## 1T-VS2, 2D slab, 4 ML
DFT-LDA results
E_vac − E_F: 5.74 eV